First-principles data

At the r2SCAN + T-matrix and Boltzmann transport level, a beryllium-for-carbon substitution (Be(C)) in 4H-silicon carbide (4H polytype, C k site, charge state +4, off-site Be resembling an interstitial-vacancy pair, free-carrier scattering neglected, directionally averaged) (remark: this method missed its lab check on dopants that give free carriers; the defect's scattering is probably a little low) shows a threshold defect concentration (lowering the lattice thermal conductivity at 300 K by 10%) of 3.7e+18 cm⁻³ and a threshold defect concentration (lowering the lattice thermal conductivity at 300 K by 50%) of 6.8e+19 cm⁻³.